{"compound": "trigonal ordered WSe1.25Te0.75", "space_group": "No. 156", "method": "MACE-MPA-0 (machine-learned potential)", "remark": "doubtful: it includes the strain energy of another functional's geometry", "E_f [eV/atom]": -0.4}